Within transition-state theory with Eckart tunneling on PW6B95-D3(BJ)//ωB97X-D3(BJ), the gas-phase protolysis Ru(C2H5)Cp(CO)2 + HCOOH → Ru(HCOO)Cp(CO)2 + C2H6 (remark: the same calculation in ωB97M-V missed its lab check on rates; one step's saddle wasn't found in DFT) is found to have a log₁₀ of the second-order rate constant (cm³ molecule⁻¹ s⁻¹) in the infinite-pressure limit at 100 °C of -29.8, a log₁₀ of the second-order rate constant (cm³ molecule⁻¹ s⁻¹) in the infinite-pressure limit at 200 °C of -26.7, a log₁₀ of the second-order rate constant (cm³ molecule⁻¹ s⁻¹) in the infinite-pressure limit at 300 °C of -24.6 and a log₁₀ of the second-order rate constant (cm³ molecule⁻¹ s⁻¹) in the infinite-pressure limit at 400 °C of -23.1.
Within HSE06 (relaxed in HSE06), oxygen interstitial (O_i) in a-In-Ga-Zn-O with In:Ga:Zn = 1:3:6 (at a site where it rests at charge 0 as a peroxide ion, with O bonded to Ga at 1.95 Å, Zn at 2.00 Å, Zn at 2.23 Å, and O bonded to In at 2.31 Å, In at 2.36 Å) (remark: a learned potential made the glass; not checked against measurements, and a related check on crystals missed; one site in one model; includes a lasting rearrangement of the glass) is found to have a double acceptor level (1−/2−) below E_c of 1.60 eV, a transition level (0/2−) above E_v of 1.40 eV and a double acceptor level (1−/2−) above E_v of 1.01 eV.
A surface Ge atom (bonded to 5 O; 1.5 Å below the surface's top heavy atom; one of 6 alike) of clean rutile GeO2(110) surface was studied in PBEsol ΔSCF on r2SCAN+rVV10 geometries (remark: its lab check passed, but had no case like this; a 3p hole stands in for the 3d one; less sure, as electrons probably drifted into a level that the hole pulls down), where its vacuum-referenced Ge 3d5/2 core-level binding energy calibrated against one experimental peak equals 38.89 eV and its XPS chemical shift of Ge 3d5/2 from the substrate component equals 0.65 eV.
Within DD-r2SCAN + one-dimensional multiphonon theory with HSE06 coupling, the Re_Zr defect in monoclinic zirconia (M_tot = 1 μ_B at q = -2, M_tot = 0 μ_B at q = -3) (remark: one charge is never the lowest (negative U); the spin is unsure; one vibration describes it poorly; such values missed their lab check badly, and real capture can be far faster) is found to have a direct multiphonon electron capture cross-section at 300 K, charge state -2 of 8e-19 cm².
The reaction RuCp2 → C10H9Ru* + H* (by C-H scission, with the H going to the surface's N; RuCp2 = bis(cyclopentadienyl)ruthenium) at a full inhibitor layer of trimethoxy(propyl)silane (bound by Si(nPr)(OMe)3 → SiC5H13O2* + CH3O*; 1.7 per nm²) on bare TiN(100) (1.78 nm² cell) was studied in r2SCAN+rVV10, where its Bader charge of the reacting Ti atom at the transition state equals 1.86 e, its Bader charge of the reacting N atom at the transition state equals -1.73 e, its Bader charge of the reacting C atom at the transition state equals -0.40 e and its Bader charge of the reacting H atom at the transition state equals 0.36 e.
the gas-phase dissociation Mo(C4H6)(CO) → Mo(CO) + 1,3-C4H6 (ligand: butadiene) was studied in r2SCAN-D4//ωB97X-D3(BJ) (remark: not checked against measurements), where its bond dissociation energy at 0 K equals 2.85 eV.
Within transition-state theory on rev-vdW-DF2//r2SCAN+rVV10, the reaction [C2H3O2]* + AlMe3 → Me* + [C2H3O2]AlMe2 (AlMe3 = trimethylaluminium) at a full inhibitor layer of acetic acid (bound by AcOH + OH* → C2H3O2* + H2O; 3.4 per nm²) on non-crystalline SiO2 with 4.1 surface OH groups per square nanometer (cell footprint 1.45 nm², gas pressure set to 10 Pa) (remark: not checked against measurements; from a constrained structure, not a true saddle; one patch of a glass that a learned potential made; the slab has a lower form; with estimated vibrations) is found to have a decadic logarithm of the rate coefficient in s⁻¹ for reaction out of the adsorbed state at 250 °C of 1.5.
Within r2SCAN, the (111) intrinsic SF in a zincblende Ga0.5In0.5Sb mixed crystal with randomly distributed alloy atoms (no segregation) is found to have a fault-normal dilatation of 0.031 Å.
Within r2SCAN+rVV10, MoCl5 adsorbed on a full inhibitor layer of acetylacetone (enol) (bound by Hacac + OH* → C5H7O2* + H2O; 2.0 per nm²), less one molecule per cell, on non-crystalline TiO2 with 4.1 surface OH groups per square nanometer (1.46 nm² surface unit cell) (remark: one patch of a glass that a learned potential made) is found to have a shortest distance from the molecule's Cl to the surface's Ti of 2.84 Å, a shortest distance from the molecule's Mo to the surface's O of 2.12 Å, a precursor Mo height above the top non-hydrogen atom of the undisturbed layer of -0.6 Å and a net molecular charge in the adsorbed state (Bader partitioning) of -0.16 e.
Within rev-vdW-DF2, the reaction Al(acac)Cl* → Al(acac)* + Cl* on Al/Ni-terminated NiAl(110) (acac: acetylacetonate) (remark: this method puts whole depositions too far uphill) is found to have an energy change of the surface reaction, each species adsorbed on its own of 0.64 eV.
The O_i defect in AuAl2 (purple plague) [Fm-3m] (in 1 bar H2O + 1 bar H2, provided no compound precipitates) was studied in r2SCAN (remark: not checked against measurements), where its log₁₀ solubility of O (O/host atomic ratio) at 100 °C equals -7.1, its log₁₀ solubility of O (O/host atomic ratio) at 400 °C equals -4.3 and its log₁₀ solubility of O (O/host atomic ratio) at 800 °C equals -2.9.
Within rev-vdW-DF2, a 3-layer stack of MoSi2N4 in AbBcBbA BcCaCcB AbBcBbA stacking (sites lettered from the bottom, anions in capitals) (remark: not checked against measurements) is found to have a V_2 − V_1 (mean electrostatic potential at each layer's atoms, layers numbered from the bottom) of 133.6 mV and a V_3 − V_2 (mean electrostatic potential at each layer's atoms, layers numbered from the bottom) of -133.6 mV.